At the r2SCAN meta-GGA level, a Be atom occupying a Mg lattice site in MgAl₂O₄ spinel [Fd3̄m, cubic] shows a minimum Be–O interatomic distance in charge state +1 of 1.63 Å and a magnitude of the Be displacement from its lattice site for defect charge +1 of 0.53 Å.